{"formula": "MnSTe", "sg": "F-43m, #216", "xc": "DFT-HSE06", "B0 [GPa]": 74}
{"formula": "InPdNiSrSi", "sg": "Pma2, #28", "xc": "MACE-MPA-0 (machine-learned potential)", "B0 [GPa]": 74}
{"formula": "Cu2GeS2Te", "sg": "Imm2, #44", "xc": "PET-OMAD-S (machine-learned potential)", "B0 [GPa]": 71}
{"formula": "SnZr3HfO10", "sg": "R3m, #160", "xc": "SevenNet-0 (machine-learned potential)", "B0 [GPa]": 223}
{"formula": "ScMn2B6", "sg": "Immm", "xc": "SevenNet-l3i5 (machine-learned potential)", "B0 [GPa]": 171}
{"formula": "RuSr3O6", "sg": "R-3, #148", "xc": "SevenNet-l3i5 (machine-learned potential)", "B0 [GPa]": 90}
{"formula": "Ni2PtPdW2", "sg": "P4mm, #99", "xc": "DFT-PBEsol", "B0 [GPa]": 271}
{"formula": "AgRh7", "sg": "Fm-3m, #225", "xc": "DFT-HSE06", "B0 [GPa]": 256}
{"formula": "Ru2PtCuCo2Si6", "sg": "Pm, #6", "xc": "MACE-MPA-0 (machine-learned potential)", "remark": "doubtful: it relaxed to a cell whose proportions differ from the given one's by over 8%", "B0 [GPa]": 135}
{"formula": "LiAu6Fe2", "sg": "C2/m, #12", "xc": "MACE-MPA-0 (machine-learned potential)", "B0 [GPa]": 119}
{"formula": "Pd4CrTi", "sg": "C2/m, #12", "xc": "DFT-PBEsol", "remark": "not the ground state", "B0 [GPa]": 179}
{"formula": "SnZnRh4Sc2", "sg": "R-3m, #166", "xc": "DFT-r2SCAN", "B0 [GPa]": 172}
{"formula": "TlAsP2S6", "sg": "P21, #4", "xc": "PET-MAD-S 1.6 (machine-learned potential)", "B0 [GPa]": 13}
{"formula": "BiTiPb2Se6", "sg": "R-3, #148", "xc": "PET-OMat-S (machine-learned potential)", "B0 [GPa]": 36}
{"formula": "GaRh2YGe", "sg": "P4/nmm, #129", "case": "keeping the YRh2GaSi lattice", "xc": "MACE-MPA-0 (machine-learned potential)", "B0 [GPa]": 149}
{"formula": "ordered PbS0.25Se0.75", "sg": "Cmmm, #65", "xc": "PET-OMat-S (machine-learned potential)", "B0 [GPa]": 46}